Compound, Space group, Theory, Result
Cs2NaLuF6, #225, r²SCAN, Cs 5p orbital occupancy per atom 5.9; occupied Cs 5p band center relative to the valence band maximum -5.12 eV; Lu 5d orbital occupancy per atom 1.1; occupied Lu 5d band center relative to the valence band maximum -2.49 eV; Lu 4f orbital occupancy per atom 14; occupied Lu 4f band center relative to the valence band maximum -0.30 eV
YCoZn4, #51, r²SCAN, Y 4d orbital occupancy per atom 2.7; centre of gravity of the occupied Y 4d states with respect to the Fermi energy -1.99 eV; Co 3d orbital occupancy per atom 8.2; centre of gravity of the occupied Co 3d states with respect to the Fermi energy -1.57 eV; Zn 3d orbital occupancy per atom 10; centre of gravity of the occupied Zn 3d states with respect to the Fermi energy -7.31 eV
Y3Cu2Si4, #12, r²SCAN, Y 4d orbital occupancy per atom 2.2; centre of gravity of the occupied Y 4d states with respect to the Fermi energy -2.47 eV; Cu 3d orbital occupancy per atom 9.7; centre of gravity of the occupied Cu 3d states with respect to the Fermi energy -3.79 eV; Si 3p orbital occupancy per atom 3.2; centre of gravity of the occupied Si 3p states with respect to the Fermi energy -3.19 eV
TbCo3Ga2, #191, r²SCAN, Tb 5d orbital occupancy per atom 2.3; centre of gravity of the occupied Tb 5d states with respect to the Fermi energy -2.79 eV; Co 3d orbital occupancy per atom 7.8; centre of gravity of the occupied Co 3d states with respect to the Fermi energy -2.36 eV; Ga 4s orbital occupancy per atom 1.1; centre of gravity of the occupied Ga 4s states with respect to the Fermi energy -7.34 eV
Ti6Be23, #225, r²SCAN, Ti 3d orbital occupancy per atom 2.8; centre of gravity of the occupied Ti 3d states with respect to the Fermi energy -1.48 eV
Ba3Sc(CO3)F7, Cmcm, r²SCAN, Ba 5p orbital occupancy per atom 5.9; occupied Ba 5p band center relative to the valence band maximum -9.77 eV; Sc 3d orbital occupancy per atom 1.0; occupied Sc 3d band center relative to the valence band maximum -3.35 eV; C 2p orbital occupancy per atom 1.4; occupied C 2p band center relative to the valence band maximum -5.22 eV
Ba2Mg5In3, #115, r²SCAN, Ba 5p orbital occupancy per atom 6.0; centre of gravity of the occupied Ba 5p states with respect to the Fermi energy -13.93 eV; In 5s orbital occupancy per atom 1.4; centre of gravity of the occupied In 5s states with respect to the Fermi energy -5.48 eV; In 5p orbital occupancy per atom 2.9; centre of gravity of the occupied In 5p states with respect to the Fermi energy -2.01 eV
Ba3Nb2O7, #139, r²SCAN, Ba 5p orbital occupancy per atom 5.9; centre of gravity of the occupied Ba 5p states with respect to the Fermi energy -14.10 eV; Nb 4d orbital occupancy per atom 2.9; centre of gravity of the occupied Nb 4d states with respect to the Fermi energy -5.06 eV; O 2p orbital occupancy per atom 5.0; centre of gravity of the occupied O 2p states with respect to the Fermi energy -5.45 eV
YPd6Ge, #123, r²SCAN, Ge 4p orbital occupancy per atom 2.4; centre of gravity of the occupied Ge 4p states with respect to the Fermi energy -4.55 eV
La12AlSi5, #71, r²SCAN, Si 3p orbital occupancy per atom 2.8; centre of gravity of the occupied Si 3p states with respect to the Fermi energy -2.12 eV
Cm4Si3S12, #161, r²SCAN, occupation number n_6d per Cm atom 1.8; occupation number n_5f per Cm atom 7.1; centre of the filled Cm 5f band with respect to the valence band maximum -2.59 eV; Si 3p orbital occupancy per atom 2.2; S 3p orbital occupancy per atom 4.6; occupied S 3p band center relative to the valence band maximum -2.32 eV
HgIn2ZrBr6, #146, r2SCAN+rVV10, Hg 5d orbital occupancy per atom 10; occupied Hg 5d band center relative to the valence band maximum -4.87 eV; In 5s orbital occupancy per atom 1.9; occupied In 5s band center relative to the valence band maximum -2.42 eV; In 5p orbital occupancy per atom 0.9; Zr 4d orbital occupancy per atom 2.5
CaLaY2Te4, P2/m, r2SCAN+rVV10, La 5d orbital occupancy per atom 2.3; La 4f orbital occupancy per atom 0.2; centre of gravity of the occupied La 4f states with respect to the Fermi energy -2.07 eV; Y 4d orbital occupancy per atom 2.2; Te 5s orbital occupancy per atom 1.6; centre of gravity of the occupied Te 5s states with respect to the Fermi energy -12.67 eV
Co4(C2O4)(PO4)2·2H2O, #14, r2SCAN+U+rVV10, Co 3d orbital occupancy per atom 7.2; occupied Co 3d band center relative to the valence band maximum -2.42 eV; H 1s orbital occupancy per atom 0.4; occupied H 1s band center relative to the valence band maximum -7.72 eV; C 2p orbital occupancy per atom 1.8; occupied C 2p band center relative to the valence band maximum -7.25 eV
FePt3Ga, #15, r²SCAN, Fe 3d orbital occupancy per atom 6.4; centre of gravity of the occupied Fe 3d states with respect to the Fermi energy -3.95 eV; Pt 5d orbital occupancy per atom 9.0; centre of gravity of the occupied Pt 5d states with respect to the Fermi energy -3.65 eV; Ga 4s orbital occupancy per atom 1.2; centre of gravity of the occupied Ga 4s states with respect to the Fermi energy -7.85 eV
LaAcTh2As4, #10, r2SCAN+rVV10, Th 6d orbital occupancy per atom 2.6; Th 5f orbital occupancy per atom 0.5; centre of gravity of the occupied Th 5f states with respect to the Fermi energy -2.07 eV; As 4s orbital occupancy per atom 1.4; centre of gravity of the occupied As 4s states with respect to the Fermi energy -10.70 eV; As 4p orbital occupancy per atom 3.7
Ca2Si8PoO20, #97, r²SCAN, Si 3p orbital occupancy per atom 0.9; occupied Si 3p band center relative to the valence band maximum -4.98 eV; Po 6p orbital occupancy per atom 1.5; occupied Po 6p band center relative to the valence band maximum -4.88 eV; O 2p orbital occupancy per atom 5.2; occupied O 2p band center relative to the valence band maximum -2.96 eV
H2Si2O3, R-3, r2SCAN+rVV10, H 1s orbital occupancy per atom 1.1; occupied H 1s band center relative to the valence band maximum -1.88 eV; Si 3p orbital occupancy per atom 1.2; occupied Si 3p band center relative to the valence band maximum -3.67 eV; O 2p orbital occupancy per atom 5.2; occupied O 2p band center relative to the valence band maximum -2.81 eV
CaAs3, P-1, r²SCAN, As 4s orbital occupancy per atom 1.7; centre of gravity of the occupied As 4s states with respect to the Fermi energy -11.07 eV; As 4p orbital occupancy per atom 3.7; centre of gravity of the occupied As 4p states with respect to the Fermi energy -3.36 eV
YAg2Sn2, #129, r²SCAN, Y 4d orbital occupancy per atom 2.0; centre of gravity of the occupied Y 4d states with respect to the Fermi energy -2.10 eV; Ag 4d orbital occupancy per atom 9.8; centre of gravity of the occupied Ag 4d states with respect to the Fermi energy -5.37 eV; Sn 5s orbital occupancy per atom 1.5; centre of gravity of the occupied Sn 5s states with respect to the Fermi energy -7.67 eV
InSn2S3, #71, r²SCAN, In 5s orbital occupancy per atom 1.4; centre of gravity of the occupied In 5s states with respect to the Fermi energy -4.32 eV; In 5p orbital occupancy per atom 1.3; Sn 5s orbital occupancy per atom 1.9; centre of gravity of the occupied Sn 5s states with respect to the Fermi energy -6.11 eV; Sn 5p orbital occupancy per atom 1.6
NaMnGeF5, #15, r2SCAN+U, F 2p orbital occupancy per atom 5.7; occupied F 2p band center relative to the valence band maximum -4.13 eV
C18H12CuN2O2, P21/c, r2SCAN+rVV10, N 2p orbital occupancy per atom 3.5; occupied N 2p band center relative to the valence band maximum -5.63 eV; H 1s orbital occupancy per atom 0.7; occupied H 1s band center relative to the valence band maximum -6.47 eV; Cu 3d orbital occupancy per atom 9.3; occupied Cu 3d band center relative to the valence band maximum -2.69 eV
CaNi2Ga9, #191, r²SCAN, Ni 3d orbital occupancy per atom 8.8; centre of gravity of the occupied Ni 3d states with respect to the Fermi energy -3.00 eV; Ga 4s orbital occupancy per atom 1.1; centre of gravity of the occupied Ga 4s states with respect to the Fermi energy -6.67 eV; Ga 4p orbital occupancy per atom 2.1; centre of gravity of the occupied Ga 4p states with respect to the Fermi energy -4.34 eV
Ba8NiAu2, C2/m, r2SCAN+rVV10, Ba 5p orbital occupancy per atom 6.0; centre of gravity of the occupied Ba 5p states with respect to the Fermi energy -14.47 eV; Ni 3d orbital occupancy per atom 9.2; centre of gravity of the occupied Ni 3d states with respect to the Fermi energy -1.49 eV; Au 5d orbital occupancy per atom 9.8; centre of gravity of the occupied Au 5d states with respect to the Fermi energy -4.89 eV
Ge3O4, #55, r²SCAN, Ge 4s orbital occupancy per atom 1.2; occupied Ge 4s band center relative to the valence band maximum -6.28 eV; Ge 4p orbital occupancy per atom 1.2; occupied Ge 4p band center relative to the valence band maximum -4.85 eV; O 2p orbital occupancy per atom 4.9; occupied O 2p band center relative to the valence band maximum -4.97 eV
Rb2Mo9S11, #167, r²SCAN, Rb 4p orbital occupancy per atom 6.0; centre of gravity of the occupied Rb 4p states with respect to the Fermi energy -11.22 eV; Mo 4d orbital occupancy per atom 5.1; centre of gravity of the occupied Mo 4d states with respect to the Fermi energy -2.51 eV; S 3p orbital occupancy per atom 4.5; centre of gravity of the occupied S 3p states with respect to the Fermi energy -3.58 eV
MgSnBr4, P2/m, r2SCAN+rVV10, Sn 5s orbital occupancy per atom 2.0; occupied Sn 5s band center relative to the valence band maximum -5.18 eV; Sn 5p orbital occupancy per atom 1.5; Br 4p orbital occupancy per atom 5.5; occupied Br 4p band center relative to the valence band maximum -2.76 eV
Ag3HfBr2F6, #12, r²SCAN, F 2p orbital occupancy per atom 5.6; centre of gravity of the occupied F 2p states with respect to the Fermi energy -3.87 eV
SrYNi2As2, #164, r²SCAN, Y 4d orbital occupancy per atom 2.1; Ni 3d orbital occupancy per atom 9.0; centre of gravity of the occupied Ni 3d states with respect to the Fermi energy -1.51 eV; As 4s orbital occupancy per atom 1.6; centre of gravity of the occupied As 4s states with respect to the Fermi energy -11.30 eV; As 4p orbital occupancy per atom 4.2
PdAg3, #139, r²SCAN, Pd 4d orbital occupancy per atom 9.6; centre of gravity of the occupied Pd 4d states with respect to the Fermi energy -2.08 eV; Ag 4d orbital occupancy per atom 9.9; centre of gravity of the occupied Ag 4d states with respect to the Fermi energy -4.55 eV
KAg2SbSe4, I-42m, r2SCAN+rVV10, K 3p orbital occupancy per atom 6.0; occupied K 3p band center relative to the valence band maximum -14.03 eV; Ag 4d orbital occupancy per atom 9.8; occupied Ag 4d band center relative to the valence band maximum -3.92 eV; Sb 5s orbital occupancy per atom 1.5; occupied Sb 5s band center relative to the valence band maximum -11.24 eV